Within r²SCAN, scheelite-type NaTcO4 in I41/a, #88 is found to have an effective mass of holes in the a–b plane of 3.8 m_0 and a hole effective mass along the c axis of 6.2 m_0.

orthorhombic Au1 Ba1 La1 S1 Te2 in Cmcm, #63 was studied in r2SCAN+rVV10, where its mh* (∥ a) equals 0.29 m_0, its hole mass along the b-axis equals 0.56 m_0 and its hole effective mass along the c axis equals 2.0 m_0.